Computed values

With SCAN, we obtain for Y3Lu2AlO9 (P31m) (remark: doubtful: it includes the strain energy of another functional's geometry) a mixing energy relative to YLuO3 and YAlO3 in the P3m1 structure of -67.60 meV/atom. When AlCu (η2, C2/m) is measured, the formation enthalpy is -39.9 kJ/mol. Calculations on AlCu (C2/m) with DFT-PBE yield a ΔEf of -0.1 eV per atom.